First-principles data

1. Rh3Ni2CuAl6 [C2/m]: r2SCAN meta-GGA lattice parameter a 8.330 Å, lattice constant b 5.893 Å, lattice parameter c 6.604 Å
2. Co₃MoSi₅ [I-4m2], ruthenium incorporated on the cobalt sublattice (Ru_Co) (next to 8 Si), 1-in-12 replacement: r2SCAN meta-GGA mean density of states in a window of roughly ±0.4 eV centred on EF 0.289 states/eV per atom
3. Sn₃ZnIr₄Sr₂ [P-4m2], neutral vacant strontium site (Vac_Sr), periodic cell with 30 atoms: r2SCAN+SOC mean density of states in a window of roughly ±0.4 eV centred on EF 0.413 states/eV per atom
4. Pt4Ag [C2/m]: r2SCAN meta-GGA minimum interatomic distance 2.759 Å
5. Ti4CO [I41md]: r2SCAN meta-GGA mean density of states in a window of roughly ±0.4 eV centred on EF 0.479 states/eV per atom
6. AlInBSb₃ [Cm]: DFT (PBEsol) mean density of states in a window of roughly ±0.2 eV centred on EF 0.046 states/eV per atom
7. MoLiCsO₄ [P6₃]: HSE06 hybrid DFT formation enthalpy -2.18 eV/atom
8. Ag₈Sb [I4/mmm]: DFT (PBEsol) c33 129.4 GPa, c44 42.63 GPa, isotropic Poisson ratio (VRH) 0.388, longitudinal sound speed in the polycrystalline material 3.734 km s⁻¹, isotropic aggregate VS 1.596 km s⁻¹, Debye temperature ΘD from the average sound velocity 207.0 K